{"compound": "Zr2ThO6(1 0 -1)", "space_group": "C2/m, monoclinic", "system": "against: GaN", "method": "band alignment (HSE06, as a correction to r²SCAN)", "barrier for electrons from GaN by HSE06 [eV]": 1.68, "barrier for holes from GaN by HSE06 [eV]": 1.29, "limiting barrier from GaN by HSE06 at the most stable face [eV]": 1.29}
{"compound": "Mg3WO6", "space_group": "R3", "system": "(11-20) surface, against: GaN", "method": "band alignment (HSE06, as a correction to r²SCAN)", "remark": "a learned potential puts a cut that couldn't be used 0.52 J/m² lower", "barrier for electrons from GaN by HSE06 [eV]": -0.47, "barrier for holes from GaN by HSE06 [eV]": 2.21, "limiting barrier from GaN by HSE06 at the most stable face [eV]": -0.47}
{"compound": "HfSrSiO5(1 0 0)", "space_group": "C2/c, monoclinic", "system": "against: GaN", "method": "band alignment (HSE06, as a correction to r²SCAN)", "barrier for electrons from GaN by HSE06 [eV]": 2.25, "barrier for holes from GaN by HSE06 [eV]": 1.01, "limiting barrier from GaN by HSE06 at the most stable face [eV]": 1.01}
{"compound": "Hf3AlLaSr5Ge2O18(1 1 0)", "space_group": "Cm, monoclinic", "system": "against: GaN", "method": "band alignment (HSE06, as a correction to r²SCAN)", "remark": "from the mean of two unlike faces", "barrier for electrons from GaN by HSE06 [eV]": 2.72, "barrier for holes from GaN by HSE06 [eV]": 0.49, "limiting barrier from GaN by HSE06 [eV]": 0.49}
{"compound": "Sr2ZrSnSi2O10", "space_group": "P21/c", "system": "(100) surface", "method": "band alignment (HSE06, as a correction to r²SCAN)", "barrier for electrons from GaN by HSE06 [eV]": 1.60, "barrier for holes from GaN by HSE06 [eV]": 1.15, "limiting barrier from GaN by HSE06 at the most stable face [eV]": 1.15}
{"compound": "LaTaO4 (lanthanum tantalate)", "space_group": "C2/c, monoclinic", "system": "(0 1 0) facet, against: GaN", "method": "band alignment (HSE06, as a correction to r²SCAN)", "barrier for electrons from GaN by HSE06 [eV]": 0.98, "barrier for holes from GaN by HSE06 [eV]": 1.51, "limiting barrier from GaN by HSE06 at the most stable face [eV]": 0.98}
{"compound": "AlGaTb2O6(0 1 0)", "space_group": "P2_1/c, monoclinic", "system": "against: GaN", "method": "band alignment (HSE06, as a correction to r²SCAN)", "remark": "4f levels left out", "barrier for electrons from GaN by HSE06 [eV]": 2.29, "barrier for holes from GaN by HSE06 [eV]": 1.37, "limiting barrier from GaN by HSE06 at the most stable face [eV]": 1.37}
{"compound": "Sr3VO8As(10-11)", "space_group": "R3, rhombohedral", "method": "band alignment (HSE06, as a correction to r²SCAN)", "remark": "a learned potential puts a cut that couldn't be used 0.07 J/m² lower", "barrier for electrons from GaN by HSE06 [eV]": 2.77, "barrier for holes from GaN by HSE06 [eV]": -0.36, "limiting barrier from GaN by HSE06 at the most stable face [eV]": -0.36}